Computed values

Ga4AlAs5 (space group R3m, No. 160), substitutional Cd impurity at the Ga site (site 4 of 4), 1 in 16 by PBE -> cell length a 4.081 angstrom, unit-cell edge length c 50.16 angstrom, ⟨d⟩ from the doped site to its 4 NNs 2.604 angstrom, ΔV/V (per-atom volumes) 0.883 %
TiMoN2 (space group P-3m1, No. 164), substitutional Nb impurity at the Ti site, 1 in 9 by PBEsol -> cell length a 2.836 angstrom, unit-cell edge length c 5.557 angstrom, ⟨d⟩ from the doped site to its 6 NNs 2.150 angstrom, ΔV/V (per-atom volumes) 0.710 %
Hf2Sn2S7Te (space group Cm, No. 8) by r2SCAN -> cell length a 12.86 angstrom, b-axis length 7.472 angstrom, unit-cell edge length c 7.399 angstrom
NbS2, sheet by PBEsol -> cell length a 3.301 angstrom, average distance from each atom to its closest neighbor 2.462 angstrom, out-of-plane distance between the outermost atoms 3.119 angstrom, average distance from Nb to its 6 nearest neighbors 2.462 angstrom
MoWSe4 (space group P-3m1, No. 164) by r²SCAN+D3(BJ) -> cell length a 3.301 angstrom, unit-cell edge length c 26.08 angstrom
Sn2GeS2Se4, sheet by PBEsol -> cell length a 3.675 angstrom, b-axis length 19.07 angstrom, out-of-plane distance between the outermost atoms 3.183 angstrom
HfZrO4 (hafnium zirconate) (space group P21, No. 4) by PBE -> cell length a 5.175 angstrom, b-axis length 5.228 angstrom, unit-cell edge length c 5.365 angstrom, volumetric mass density 7.747 g/cm^3, average distance from each atom to its closest neighbor 2.091 angstrom, β angle of the conventional unit cell 99.66 degrees
FeCoNi (space group P3m1, No. 156) by PBEsol -> cell length a 2.460 angstrom, unit-cell edge length c 6.101 angstrom